Simulation summary

When Rh₄Zn₃Sn [R3̄m] is calculated with r2SCAN, the reflectance at 450 nm is 52 %, the reflectance at 550 nm is 53 %, the reflectance at 633 nm is 52 % and the reflectance at 650 nm is 51 %. We ran r2SCAN on VNi2Al3 [P4/mmm] and found that its reflectance at 450 nm is 50 %, its reflectance at 550 nm is 54 %, its reflectance at 633 nm is 57 % and its reflectance at 650 nm is 58 %. We ran r2SCAN on Sr₂ZnGa₄Al₃ [P4̄m2] and found that its reflectance at 450 nm is 60 %, its reflectance at 550 nm is 58 %, its reflectance at 633 nm is 54 % and its reflectance at 650 nm is 53 %. When Mg₅Ga [P6̄m2] is calculated with r2SCAN, the reflectance at 450 nm is 87 %, the reflectance at 550 nm is 89 %, the reflectance at 633 nm is 88 % and the reflectance at 650 nm is 88 %. We ran r2SCAN+rVV10 on Y₄IrTe₂S [P2/m] and found that its reflectance at 450 nm is 35 %, its reflectance at 550 nm is 31 %, its reflectance at 633 nm is 26 % and its reflectance at 650 nm is 25 %. When Mg₇Au₂Ga [P3m1] is calculated with r2SCAN, the reflectance at 450 nm is 70 %, the reflectance at 550 nm is 68 %, the reflectance at 633 nm is 60 % and the reflectance at 650 nm is 58 %. When RhZn₂Al₆ [P6̄2m] is calculated with r2SCAN, the reflectance at 450 nm is 71 %, the reflectance at 550 nm is 70 %, the reflectance at 633 nm is 68 % and the reflectance at 650 nm is 68 %. When SrPd₄Ge [C2/m] is calculated with r2SCAN, the reflectance at 450 nm is 48 %, the reflectance at 550 nm is 51 %, the reflectance at 633 nm is 54 % and the reflectance at 650 nm is 56 %. When Gd₂HfN₃ [P3̄m1] is calculated with r2SCAN, the reflectance at 450 nm is 21 %, the reflectance at 550 nm is 10 %, the reflectance at 633 nm is 9 % and the reflectance at 650 nm is 15 %. When Ca₂La₄Sb₃O₂ [I4/mmm] is calculated with r2SCAN+rVV10, the reflectance at 450 nm is 36 %, the reflectance at 550 nm is 30 %, the reflectance at 633 nm is 22 % and the reflectance at 650 nm is 22 %. When MgGaSb [Pnma] is calculated with r2SCAN, the reflectance at 450 nm is 64 %, the reflectance at 550 nm is 66 %, the reflectance at 633 nm is 63 % and the reflectance at 650 nm is 62 %. When La₅Pd₂Al [I4/mcm] is calculated with r2SCAN, the reflectance at 450 nm is 53 %, the reflectance at 550 nm is 62 %, the reflectance at 633 nm is 63 % and the reflectance at 650 nm is 63 %. When Sr₂RuRhSi₂ [P4̄m2] is calculated with r2SCAN, the reflectance at 450 nm is 34 %, the reflectance at 550 nm is 35 %, the reflectance at 633 nm is 44 % and the reflectance at 650 nm is 45 %. When YMgPd₂ [P4/mmm] is calculated with r2SCAN, the reflectance at 450 nm is 44 %, the reflectance at 550 nm is 53 %, the reflectance at 633 nm is 61 % and the reflectance at 650 nm is 62 %. We ran r2SCAN on Ta₂Nb₃Mo₄ [P3̄m1] and found that its reflectance at 450 nm is 57 %, its reflectance at 550 nm is 58 %, its reflectance at 633 nm is 59 % and its reflectance at 650 nm is 59 %. When SrLaCuGe₃ [Fmmm] is calculated with r2SCAN, the reflectance at 450 nm is 46 %, the reflectance at 550 nm is 47 %, the reflectance at 633 nm is 44 % and the reflectance at 650 nm is 43 %. We ran r2SCAN on Ti4C3S [P63/mmc] and found that its reflectance at 450 nm is 45 %, its reflectance at 550 nm is 43 %, its reflectance at 633 nm is 46 % and its reflectance at 650 nm is 47 %. We ran r2SCAN on La3Mg7Sn4 [C2/m] and found that its reflectance at 450 nm is 54 %, its reflectance at 550 nm is 53 %, its reflectance at 633 nm is 54 % and its reflectance at 650 nm is 54 %. We ran r2SCAN on YPd5Al [P4/mmm] and found that its reflectance at 450 nm is 53 %, its reflectance at 550 nm is 53 %, its reflectance at 633 nm is 51 % and its reflectance at 650 nm is 50 %. We ran r2SCAN on Sc5Ni4Ga [P4/mmm] and found that its reflectance at 450 nm is 39 %, its reflectance at 550 nm is 40 %, its reflectance at 633 nm is 39 % and its reflectance at 650 nm is 39 %. When Y5Rh4Zn [P4/mmm] is calculated with r2SCAN, the reflectance at 450 nm is 36 %, the reflectance at 550 nm is 45 %, the reflectance at 633 nm is 56 % and the reflectance at 650 nm is 58 %. We ran r2SCAN on Mg₂Zr₃PdPt₂Al [Amm2] and found that its reflectance at 450 nm is 51 %, its reflectance at 550 nm is 59 %, its reflectance at 633 nm is 62 % and its reflectance at 650 nm is 62 %. When YMgRhCu [F-43m] is calculated with r2SCAN, the reflectance at 450 nm is 46 %, the reflectance at 550 nm is 51 %, the reflectance at 633 nm is 59 % and the reflectance at 650 nm is 62 %. When LaGe₃ [R3̄m] is calculated with r2SCAN, the reflectance at 450 nm is 60 %, the reflectance at 550 nm is 61 %, the reflectance at 633 nm is 62 % and the reflectance at 650 nm is 62 %.